First-principles data

formula	space group	system	functional	remark	maximum zone-center phonon frequency (no LO-TO splitting) [cm⁻¹]
Cl6SnZr	R-3	uniaxial strain ∥ [0001]: +1.6%, transverse dimensions constant	SOGGA	without LO-TO splitting	321
P3Sc4Se	Pm-3m	-	PET-OMAD-S (machine-learned potential)	without LO-TO splitting	319